* Sc2Ag (space group I4/mmm): MS1 ΔE_f -0.21 eV/atom
* Ba2Zn7In (space group P-4m2): DFT-PBEsol ΔE_f -0.20 eV/atom
* Ti3Pd2Ni2P4 (space group Pm): DFT-PBEsol ΔE_f -0.98 eV/atom
* Ga2STe2 (space group C2/m): rev-vdW-DF2 ΔE_f -0.40 eV/atom
* MoCoGaC (space group P-6m2): DFT-HSE06 ΔE_f 0.09 eV/atom
* PtZn7Ag (space group Fmm2): DFT-HSE06 ΔE_f -0.19 eV/atom
* Ru5Ni2Si4 (space group P3m1): PET-OMat-S (machine-learned potential) ΔE_f -0.31 eV/atom
* LaGe (space group Cmcm): BEEF-vdW (remark: doubtful: it includes the strain energy of another functional's geometry) ΔE_f -0.83 eV/atom
* Hf5VC6 (space group C2/m): DFT-r2SCAN ΔE_f -1.02 eV/atom
* LiAgSiSSe2 (space group P21): DFT (LDA) (remark: doubtful: it includes the strain energy of another functional's geometry) ΔE_f -0.60 eV/atom
* Li2UO3 (space group C2/m): DFT-r2SCAN (remark: doubtful: it includes the strain energy of another functional's geometry) ΔE_f -2.76 eV/atom
* BaMgAg5P2 (space group P4/mmm): DFT-HSE06 (remark: doubtful: it includes the strain energy of another functional's geometry) ΔE_f -0.31 eV/atom
* Ba2TaNbO7 (space group Amm2): DFT-r2SCAN ΔE_f -3.28 eV/atom
* Ti2Ag2CoCuAl2 (space group P-4m2): PET-OMat-S (machine-learned potential) ΔE_f -0.20 eV/atom
* TiNi2Si3 (space group R3m): DFT-r2SCAN ΔE_f -0.52 eV/atom
* Sc2Cu9Ga (space group P4/mmm): MACE-MPA-0 (machine-learned potential) ΔE_f -0.09 eV/atom